DFT results

compound & space group & theory & average electron effective mass [m_0] \\
\hline
Cs2CdGeS4 & I-4 & SCAN+rVV10 & 0.46 \\
monoclinic BaCuBSe$_3$ & C2/m, monoclinic & r2SCAN+D3(BJ)-ATM+SOC & 0.49 \\
trigonal YInSe$_3$ & P3m1, trigonal & rev-vdW-DF2 & 0.18 \\
monoclinic ordered Cd0.6Zn0.4Se0.2S0.2Te0.6 & Cm, no. 8 & optB88-vdW & 0.07 \\